Simulation summary

compound & space group & theory & result \\
\hline
C17H15N3OS & P-1 & r²SCAN+rVV10 & electrons per atom (filled shells, C 2p) 2.7; band centre from the valence band top (filled shells, C 2p) -5.85 eV; electrons per atom (filled shells, H 1s) 0.7; band centre from the valence band top (filled shells, H 1s) -6.33 eV; electrons per atom (filled shells, O 2p) 3.9; band centre from the valence band top (filled shells, O 2p) -6.78 eV \\
BaSrMnTe3 & Pnma & r²SCAN+rVV10 & electrons per atom (filled shells, Te 5p) 5.2; band centre from the valence band top (filled shells, Te 5p) -1.73 eV \\
FeCo2AlC & P4/mmm & DFT (r2SCAN) & electrons per atom (filled shells, C 2p) 3.4; band centre from the Fermi level (filled shells, C 2p) -6.07 eV \\
Na2CeWN4 & Pmn21 & DFT (r2SCAN) & electrons per atom (filled shells, Ce 5d) 1.7; band centre from the valence band top (filled shells, Ce 5d) -2.56 eV; electrons per atom (filled shells, Ce 4f) 0.9; band centre from the valence band top (filled shells, Ce 4f) -1.25 eV; electrons per atom (filled shells, W 5d) 3.5; band centre from the valence band top (filled shells, W 5d) -3.42 eV \\
Y4SnS2 & Cmcm & r²SCAN+rVV10 & electrons per atom (filled shells, S 3p) 4.6; band centre from the Fermi level (filled shells, S 3p) -5.22 eV \\
BaAu2Si2 & P4/nmm & DFT (r2SCAN) & electrons per atom (filled shells, Ba 5p) 6.0; band centre from the Fermi level (filled shells, Ba 5p) -13.20 eV; electrons per atom (filled shells, Au 5d) 9.6; band centre from the Fermi level (filled shells, Au 5d) -5.27 eV; electrons per atom (filled shells, Si 3p) 3.2; band centre from the Fermi level (filled shells, Si 3p) -3.17 eV \\
CsFeVF6 & Imma & r²SCAN+U & electrons per atom (filled shells, F 2p) 5.7; band centre from the valence band top (filled shells, F 2p) -5.35 eV \\
Ti5CN4 & R-3m & DFT (r2SCAN) & electrons per atom (filled shells, Ti 3d) 2.5; band centre from the Fermi level (filled shells, Ti 3d) -4.05 eV; electrons per atom (filled shells, C 2p) 3.4; band centre from the Fermi level (filled shells, C 2p) -3.81 eV; electrons per atom (filled shells, N 2p) 4.2; band centre from the Fermi level (filled shells, N 2p) -5.44 eV \\
Sr2CrSbO6 & Fm-3m & r²SCAN+U & electrons per atom (filled shells, Cr 3d) 4.1; band centre from the valence band top (filled shells, Cr 3d) -2.47 eV; electrons per atom (filled shells, Sb 5s) 0.6; band centre from the valence band top (filled shells, Sb 5s) -8.88 eV; electrons per atom (filled shells, Sb 5p) 1.0; band centre from the valence band top (filled shells, Sb 5p) -5.71 eV \\
Sc2Hf2Ag & I4/mmm & DFT (r2SCAN) & electrons per atom (filled shells, Sc 3d) 1.8; band centre from the Fermi level (filled shells, Sc 3d) -1.22 eV; electrons per atom (filled shells, Hf 5d) 3.1; band centre from the Fermi level (filled shells, Hf 5d) -1.43 eV; electrons per atom (filled shells, Ag 4d) 9.8; band centre from the Fermi level (filled shells, Ag 4d) -5.31 eV \\
PbCrF4 & I4/mcm & r²SCAN+U & electrons per atom (filled shells, F 2p) 5.6; band centre from the valence band top (filled shells, F 2p) -5.09 eV \\
LaPt3 & R-3m & DFT (r2SCAN) & electrons per atom (filled shells, La 5d) 2.1; band centre from the Fermi level (filled shells, La 5d) -3.40 eV; electrons per atom (filled shells, La 4f) 0.2; band centre from the Fermi level (filled shells, La 4f) -2.46 eV; electrons per atom (filled shells, Pt 5d) 8.9; band centre from the Fermi level (filled shells, Pt 5d) -3.38 eV \\